RbK2InP2 in Ibam, temperature: 800 / PET-MAD / max(α_a, α_b, α_c) − min(α_a, α_b, α_c) for 300–800 K (MD, universal ML potential): 27.1 ppm/°C